DFT results

r²SCANh gives the chromium fluoride CrF$_2$ (No. 61) a calculated E$_g$^dir of 3.19 eV and a ρ of 4.06 g cm⁻³. As measured, CrF2 (monoclinic, P21/c) has a density of 3.79 g/cm³. r²SCAN+rVV10 gives the copper chromium selenide CuCrSe$_2$ (No. 160) (element: Cu) a mean binding energy of copper in the compound of 0.41 eV per atom, a Cu-induced volumetric strain with respect to the empty framework of 20.4 %, a ΔE vs. competing phases (all Cu extracted) of 62 meV per atom, an average binding energy per Cu atom of 0.41 eV and a hull distance of the fully Cu-depleted structure of 62 meV per atom. DFT-r2SCAN predicts that the barium europium tantalum oxide Ba2EuTaO6 (No. 148) has a volume per atom of 15.5 Å3/atom. DFT-PBE gives Ba2 In1 Sb1 Se5 (No. 36) a ΔE$_f$ of -1.20 eV per atom.